First-principles data

Calculations on rutile TiO2 with 2 In for Ti and 1 W for Ti in 8 formula units (lowest arrangement found, stress-free, space group Imm2, the ideal rutile cell's axes a ≤ b, single domain at 0 K and fixed strain) with r2SCAN+rVV10 with PBEsol's Born charges and ε∞ (remark: this method missed its lab check; the cell is polar, so this may be a frozen ferroelectric's response; undoped rutile TiO2 comes out much too soft) yield an orientationally averaged static dielectric constant of 89.4, a total (electronic + ionic) dielectric constant along a of 106, a static dielectric constant along b of 106 and a static dielectric constant along c of 56.5.
Calculations on a C atom (in C6H18HfN3; bonded to 3 H and N; one of 6 alike) of the adsorbed product of the step N-H* + Hf(NMe2)4 → N-Hf(NMe2)3* + HNMe2 on NH2/NH-terminated β-Si3N4(10-10) with 4.5 NH2 nm⁻² and 4.5 NH nm⁻² (surface coverage 0.76 nm⁻²) with r2SCAN+rVV10 (remark: the product may have lower forms) yield a minimum C–H bond length of 1.09 Å, a largest bonded C–H distance of 1.11 Å, a C-N bond distance of 1.44 Å and a vertical position with respect to the top non-H surface atom prior to adsorption of 1.2 Å.
With rev-vdW-DF2 on r2SCAN+rVV10 geometries, we obtain for one Ar atom in glassy Si4O5N2 (min.-energy site, 1 cell, d(center–nearest atom) = 3.21 Å in pristine glass, min. contact d(Ar···O) = 3.22 Å) (remark: not checked against measurements; a learned potential made the glass) an energy of solution from the gas phase (negative if energetically favourable) of -0.24 eV.
Calculations on gas-phase negative ion formation via e⁻ + S(O)H2 → H2S + O⁻ with B2GP-PLYP-D3(BJ)//ωB97X-D3(BJ) (remark: not checked against measurements) yield a thermodynamic threshold (T = 0 K) of 1.30 eV.
With r²SCAN, we obtain for the CsCl-type NiAl (-6 6 5)/(1 -1 -3) asymmetric tilt GB (θ = 34.3° about [110]) (remark: a lower structure may exist) a largest Voronoi-vertex distance to the nearest nucleus of 2.09 Å.
Calculations on Al on N's site in Nb4N3 (space group I4/mmm) (the lowest of the inequivalent sites, rich limits set by the pure elements or spontaneous vacancies, ignoring other compounds) with r²SCAN (remark: not checked against measurements) yield a solution energy of Al under Nb-rich conditions, relative to bulk Al of 4.95 eV and a solution energy of Al under N-rich conditions, relative to bulk Al of 7.12 eV.
Calculations on Pca2_1 HfO2:Si with 6.25% Si on the cation sublattice and 1.56% uncompensated O vacancies on the O sublattice (relaxed lattice parameters and positions (zero stress), one Hf30Si2O63 SQS, no configurational averaging) with HSE (remark: not checked against measurements) yield a computed energy band gap (counting any defect levels) of 2.49 eV.
Calculations on the aqueous conversion of [Zn(C2O4)(H2O)4] (octahedral, singlet, ligand bound by 2 carboxyl O) to [Zn(C2O4)(H2O)2] (tetrahedral, singlet, ligand bound by 2 carboxyl O) (balanced by liquid water; ligand, in any protonation state: oxalate) with ωB97M-V/SMD//B3LYP-D4 with no outer waters (remark: not checked against measurements) yield a ΔG⦵ at 25 °C of 22.3 kJ/mol.
Calculations on RuO4 adsorbed on amorphous SiO2 with 4.1 Si-CH3 per nm² (coverage 0.69 per nm², intact) with rev-vdW-DF2//r2SCAN+rVV10 (remark: not checked against measurements; one small patch, and a learned potential made the glass; at best metastable, as a reacted form is lower in r2SCAN+rVV10) yield an electronic adsorption energy ΔE_ads, exothermic negative of -0.43 eV.
With ωB97M-V/SMD//B3LYP-D4 with no outer waters, we obtain for the neutral complex [Ta(O2)(OH)3(H2O)2] in water (distorted pentagonal bipyramidal, singlet, ligand bound by 2 O; ligand, in any protonation state: peroxide) an IAO charge on Ta of 1.94 e, an IAO fragment charge of the O2 ligand of -0.98 e, a mean q_IAO per OH ligand of -0.44 e, an average IAO charge per water ligand of 0.19 e and a maximum hydrogen IAO charge of 0.441 e.
With RPBE//r2SCAN+rVV10, we obtain for the reaction BH3(g) → BH2* + H* (dissociative adsorption) at the two atoms of one dimer (bare Ge and bare Ge) on clean Ge(001)-(2×1) surface (surface supercell of 2.56 nm²) (remark: r2SCAN+rVV10 missed its lab check on barriers; other bonds change too) a barrier for the reverse reaction of 0.17 eV.
Calculations on the aqueous cleavage of the Si-H bond of Si(SiH3)(CH3)(OH)-H (a cluster model of silicon with carbon) by HF2⁻ (with 3 extra explicit water molecules and 1 M etchant, via an associative route) with r2SCAN-D4/SMD//B3LYP-D4 (remark: this method missed its lab check) yield a Gibbs free energy of activation ΔG‡ at 25 °C for the greatest climb from the reactants or any previously reached minimum of 56.9 kJ/mol and a log10 of the Eyring rate constant per bond (s⁻¹) at 25 °C and 1 M etchant of 2.8.